First-principles data

According to r2SCAN+rVV10, a surface O atom (bonded to Zn and Ga, and to Si of the adsorbate; 0.5 Å below the adsorbate-free surface's top heavy atom) beside reacted trisilylamine (split into H8NSi3 (on O) and H (on Ga)) on amorphous InGaZnO4 with 6.9 OH per nm² (coverage 0.86 per nm²) (remark: one small patch, and a learned potential made the glass; the surface is metastable, as it has a lower form; other products may be lower) has an internuclear distance of the oxygen-zinc bond of 1.94 angstrom, an internuclear distance of the oxygen-gallium bond of 2.03 angstrom and a r(O_surf–Si_ads) of 1.64 angstrom.